gaseous SnMe2Et, name: ethyldimethyltin / binary-encounter-Bethe (BEB) theory on Hartree-Fock orbitals with an ωB97M-V threshold (remark: not checked against measurements) / peak total electron-impact ionization cross section: 16.0 Å² / electron energy at the peak of the ionization cross section: 66 eV
amorphous InGaZnO4 of low density (4.75 g/cm³), O atom (bonded to 1 Ga and 2 Zn at 1.80 to 2.10 Å), defect-free, quenched sample 2 / LAK on r²SCAN geometries (remark: such values missed their lab check; a learned potential made the glass) / quadrupole coupling C_Q of ¹⁷O: 4.21 MHz
D023 Al3Zr in I4/mmm, D023 structure / r²SCAN with spin–orbit coupling + Boltzmann transport (remark: the same calculation in r2SCAN missed its lab check) / electron mean free path at 295 K, as ρλ over the phonon-limited resistivity (along a): 19.4 nm / electron mean free path at 295 K, as ρλ over the phonon-limited resistivity (along c): 18.4 nm / current-weighted electron mean free path at 295 K (along a): 20.4 nm / current-weighted electron mean free path at 295 K (along c): 19.7 nm
asymmetric 43.2° grain boundary (5 -8 4)/(-10 -2 1) (Σ35) in fcc Cu / GGA-PBEsol (remark: not checked against measurements) / grain boundary energy: 1.08 J/m²
ZrN in #225, vacancy-assisted ruthenium migration, substitutional on the N site, paired with V_N / PBEsol on r²SCAN geometries (remark: the same calculation in r2SCAN missed its lab check) / activation energy of diffusion at a fixed vacancy concentration: 3.05 eV
β-ZrF4(100) plus one ZrF4 formula unit, reaction Zr(OCH3)* + 3 F* → ZrF3(OCH3)(g) at the added Zr atom (originally bonded to 6 F), 1.54 nm² slab cell / HSE06-D3(BJ)//r²SCAN+rVV10 (remark: not checked against measurements; a state may be metastable) / desorption energy of the etch product: 1.94 eV
TaPtTe5 in #63, r2SCAN-optimized geometry with lattice parameters a < b < c / r²SCAN + Boltzmann transport with a constant mean free path (remark: this method missed its lab check; without dispersion, so weakly bound layers or chains may lie too far apart; so anisotropic that a polycrystal's value can lie far from the mean; numerically unsure, as it hardly conducts in one direction) / apparent carrier density from the size of the mean Hall coefficient at 295 K: 0.271 ×10²² cm⁻³
binding of neutral C2H4O2 to [NbO(OH)3(H2O)2] in water yielding [NbO(C2H3O2)(OH)2(H2O)] and 2 H2O, ligand, in any protonation state: acetate / ωB97M-V/SMD//B3LYP-D4 with 12 explicit outer waters plus a DLPNO-CCSD(T) correction found without them (remark: not checked against measurements, and ωB97M-V/SMD's mean absolute error on binding constants is 1.8 log units) / log10 of the equilibrium constant at 25 °C: 0.9
Si(100)-(2×1), with one H on each dimer atom versus methylated amorphous SiO2 (a model of SiOCH), with 2.8 Si-CH3 and 1.4 OH per nm², initial uptake of SiH2I2 after the inhibitor (dimethylamino)trimethylsilane (100 Pa; a layer with a one-molecule gap in each cell wherever it stays, which leaves SiOCH with none), gas-phase precursor at a pressure of 10 Pa / transition-state theory on HSE06-D3(BJ)//r²SCAN+rVV10 (no better than guessing on published processes) (remark: r2SCAN+rVV10 missed its lab check on sticking probabilities; first steps on ideal surfaces, not a film's selectivity; one patch of a glass that a learned potential made; the limits are for a further step that takes 1 s or no time; the slab may have a lower form; this approach missed its lab check on selectivity; uptake on H-terminated Si is rough) / lower limit of log10 of the uptake rate on H-terminated Si over that on SiOCH (250 °C): -6.1 / lower limit of log10 of the uptake rate on H-terminated Si over that on SiOCH (400 °C): -4.3 / lower limit of log10 of the uptake rate on H-terminated Si over that on SiOCH (550 °C): -3.2 / upper limit of log10 of the uptake rate on H-terminated Si over that on SiOCH (250 °C): -4.1 / upper limit of log10 of the uptake rate on H-terminated Si over that on SiOCH (400 °C): -2.8 / upper limit of log10 of the uptake rate on H-terminated Si over that on SiOCH (550 °C): -1.9
HfZrO4 in P-1, W on Hf's site, an ordered alloy, with the pure elements as reservoirs / rev-vdW-DF2 with HSE06 band edges (remark: not checked against measurements) / formation energy with Fermi level in mid gap: 4.79 eV / most stable charge with Fermi level in mid gap: 2 e
Ag-segregated Cu(111)/3C-SiC(-1-1-1) coincidence interface, C-terminated, Γ = 1/0.72 atoms/nm², 13:9 interface supercell, twisted by 13.9°, SiC lattice strained -1.4% and -1.4% / GGA-PBEsol (remark: not checked against measurements; an idealized interface, with no sites tried inside the SiC) / segregation energy from a substitutional site in bulk Cu (negative if bound) (most stable site): -0.04 eV
baddeleyite-type HfO2, (Vac_O–F_O) defect complex, at O sites with 3 Hf neighbors (average 2.08 Å) and 3 Hf neighbors (average 2.08 Å), spin moment 1 μB in the +2 charge state and 0 μB in the +1 charge state, with the +1 charge state in a metastable structure / HISS (remark: the pair isn't bound at some charges; this method missed its lab check) / transition level above valence band (+2/+1): 4.56 eV / transition level below conduction band (+2/+1): 2.02 eV
Si-doped tetragonal Hf0.5Zr0.5O2 (P42/nmc) with 6.25% of the cation sites substituted, coherent with the (111) plane of the polar phase at +1% biaxial strain, in its own most stable orientation, one SQS supercell (Hf15Zr15Si2O64) / r²SCAN+rVV10 (remark: not checked against measurements; the tetragonal cell is distorted, and is tetragonal only on average) / shortest edge of the pseudocubic cell: 5.032 Å / middle edge of the pseudocubic cell: 5.112 Å / longest edge of the pseudocubic cell: 5.204 Å
TiF4 adsorbed at the bare (110) facet of RuAl, non-dissociative adsorption, θ = 1.00 nm⁻² / vdW-DF2 (remark: the same calculation in r2SCAN+rVV10 missed its lab check) / adsorption energy (negative if bound): -1.08 eV
pair of neutral W and Pb atoms in vacuum, lowest electronic state found, unrestricted calculation / scalar-relativistic MP2 (remark: less sure, as one determinant describes the pair poorly; unlike r2SCAN's) / net number of unpaired spins (2 Å apart): 2
conversion of the ring substituent C(CH2)2 to C(CH)(CH2) in adsorbed cyclo[C(C(CH2)2)CH(O)CHC(C)CHCH] by O*, with formation of OH*, on Ru(0001) / RPBE//rev-vdW-DF2 (remark: not checked against measurements) / reaction energy (each species adsorbed separately): 0.97 eV
polar orthorhombic (Pca21) ZrO2 with Al on 12.5% of the cation sites and compensating vacancies on 3.12% of the O sites, with the dopants filling adjacent cation planes in turn, normal to the polar phase's b axis, stress-free, Zr28Al4O62 cell, single domain, axis 1 the long one and 3 along the polarization as counted from fluorite / r²SCAN+rVV10 (remark: not checked against measurements; the polar phase is strongly distorted) / piezoelectric constant e33: -0.72 C/m² / piezoelectric constant e31: 1.02 C/m² / piezoelectric constant e32: -0.87 C/m² / piezoelectric constant e15: -0.02 C/m² / piezoelectric constant e24: 1.15 C/m²
a free-standing (210) film of 16 cation layers cut from rock salt (Fm-3m) MgO, 2×1 cell, with 4 H2O taken up on each face per 39 Å² cell / r²SCAN on r²SCAN+rVV10 geometries (remark: not checked against measurements; sensitive to the arrangement of H) / magnitude of the difference between its faces' vacuum levels: 0.00 eV
intermediate in the gas-phase ligand-exchange reaction Rh(CH2CHCH2)3 + Al(C2H5)3 → Rh(CH2CHCH2)2(C2H5) + Al(CH2CHCH2)(C2H5)2, spin multiplicity 1, containing both the breaking and the forming bonds / ωB97X-D3(BJ) / Rh-C distance (bond that the reaction breaks): 2.13 Å / Rh-C Mayer bond order (bond that the reaction breaks): 1.58 / Al-C distance (bond that the reaction breaks): 2.17 Å / Al-C Mayer bond order (bond that the reaction breaks): 0.50 / Rh-C distance (bond that the reaction forms): 2.25 Å / Rh-C Mayer bond order (bond that the reaction forms): 0.54
Si–N bond cleavage in Si(NHSiH3)2(NH2)-NH2 (silicon nitride cluster model) via acid hydrolysis with aqueous H3O⁺, associative pathway, 3 additional explicit waters, etchant concentration 1 mol/L / ωB97M-V/SMD//B3LYP-D4 (remark: this method missed its lab check) / Gibbs energy of the reactant complex relative to the separated reactants (25 °C): -16.1 kJ/mol / Gibbs energy of the first intermediate relative to the separated reactants (adduct, 25 °C): -12.1 kJ/mol / Gibbs energy of the second intermediate relative to the separated reactants (adduct, 25 °C): -1.0 kJ/mol / Gibbs energy of the third transition state relative to the separated reactants (2 H transfers, 25 °C): 0.9 kJ/mol / Gibbs energy of the third intermediate relative to the separated reactants (adduct, 25 °C): -55.6 kJ/mol / Gibbs energy of the fourth transition state relative to the separated reactants (Si-N breaks, 25 °C): -43.6 kJ/mol
acetylacetone (enol) adsorbed on a free monolayer of MoS2, non-dissociative adsorption, θ = 0.72 nm⁻² / HSE06-D3//r²SCAN+rVV10 (remark: not checked against measurements) / adsorption energy (negative if bound): -0.70 eV
Si substituting for Al at the Σ3 (111)[1-10] symmetric tilt grain boundary in CsCl-type NiAl, 3.52 solute atoms per nm² / r²SCAN + Landauer transport (remark: this method missed its lab check on pure metals' clean boundaries; may not be converged) / specific resistance added to the clean boundary's: 0.086 fΩ m² / specific resistance: 0.786 fΩ m² / mean electron reflection probability: 45.9 % / Landauer conductance per area: 0.5842 ×10¹⁵ S/m²
bixbyite In2O3 in #206, point defect Si_In, charge +1, S6 symmetry, local vibrational mode: the 3rd highest of 3 found about its light atoms, mostly of atoms other than the defect's Si, 2-fold degenerate, in a phonon gap / r2SCAN meta-GGA (remark: further local modes may be missing; may lie within the host's longitudinal optical band) / share of the mode's kinetic energy (on an O 1.86 Å from the defect's Si, the highest in share of 6 such): 0.09 / share of the mode's kinetic energy (on an O 1.86 Å from the defect's Si, the 2nd highest in share of 6 such): 0.08 / share of the mode's kinetic energy (on an O 1.86 Å from the defect's Si, the 3rd highest in share of 6 such): 0.07 / share of the mode's kinetic energy (on an O 1.86 Å from the defect's Si, the 4th highest in share of 6 such): 0.07 / share of the mode's kinetic energy (on an O 1.86 Å from the defect's Si, the 5th highest in share of 6 such): 0.07 / share of the mode's kinetic energy (on an O 1.86 Å from the defect's Si, the 6th highest in share of 6 such): 0.07
W in #229, Co substituting for W at the unstable stacking fault for 1/2[11-1] slip on (112) / r2SCAN meta-GGA (remark: not checked against measurements; the reference site may not be converged) / segregation energy (on the site nearest the fault plane, negative if bound): -0.797 eV
CO⁺ + H + 2e⁻ channel in electron ionization of gaseous HCO / r²SCAN-D4//ωB97X-D3(BJ) (remark: not checked against measurements) / thermochemical threshold energy at 0 K: 14.78 eV
SrPtGe in P213, r2SCAN structure / HSE06 hybrid DFT / mean Fermi velocity: 7.07 ×10⁵ m/s
the gas-phase dissociative electron attachment e⁻ + Zn(MeCp)2 → Zn(MeCp) + MeCp⁻ / ωB97M-V//ωB97X-D3(BJ) (remark: not checked against measurements) / thermochemical threshold energy at 0 K: 0.90 eV
Si-Si bond cleavage in SiH2(OH)-SiH2OH (a cluster model of silicon) by F⁻ in aqueous solution, associative pathway, 3 additional explicit waters, etchant concentration 1 mol/L / B3LYP-D4/C-PCM (remark: this method missed its lab check) / Gibbs energy rise at 25 °C (between the two points that set ωB97M-V's barrier): 82.5 kJ/mol
conversion of one adsorbed N2H4 to 2 adsorbed NH2 species on the molybdenum (110) surface precovered by CH2CHCH2 at an areal density of 2.7 per nm², slab cell with a surface area of 1.12 nm² / harmonic transition-state theory on r²SCAN+rVV10//rev-vdW-DF2 (remark: the same calculation in rev-vdW-DF2 missed its lab check on clean surfaces' barriers; any barrier to entering the layer is left out) / log10 of the reaction probability per collision from the gas (300 °C, if the layer doesn't block it): 0.0
gas-phase reaction HfCl3(OEt) → HfHCl3 + MeCHO / transition-state theory on CCSD(T)//PBE0-D3(BJ) (remark: not checked against measurements; the saddle lies below the separated products) / log10 of the high-pressure rate constant in s⁻¹ (200 °C): -12.2 / log10 of the high-pressure rate constant in s⁻¹ (300 °C): -7.4 / log10 of the high-pressure rate constant in s⁻¹ (400 °C): -4.2
TaSi2 in #180, point defect Cl_i / PBEsol + defect scattering theory (remark: not checked against measurements; a host atom left its site as it relaxed; another form has nearly the same energy) / residual resistivity in the dilute limit (averaged over directions): 57.5 μΩ cm per at.%
the gas-phase dissociative electron attachment e⁻ + OCH2CF3 → CF3CHO + H⁻, parent molecule: 2,2,2-trifluoroethoxyl radical / r²SCAN-D4//ωB97X-D3(BJ) (remark: not checked against measurements) / thermochemical threshold energy at 0 K: 0.52 eV